DFT results

a C vacancy with added H near the interface of SiO2 on the polar faces of 4H-SiC, 3.8 Å into the 4H-SiC from interface 1, the Si face, (0001), of 4H-SiC against SiO2
functional: HSE06
remark: one site in one model
total spin magnetic moment (q = +3): 0.00 μ_B
nearest-neighbour distance of the H atom (H–Si), q = +3: 1.679 Å
intrinsic atomic orbital (IAO) partial charge of H in charge state +3: -0.20 e